Within MACE-MPA-0+D3(BJ) (machine-learned potential), BaMg2PNO8 [P3] (remark: doubtful: the cell and its end members may not have kept one structure) is found to have an alloy formation enthalpy from the P-3 parent compounds BaMg$_2$P$_2$O$_8$ and BaMg$_2$N$_2$O$_8$ of 15.15 meV atom⁻¹.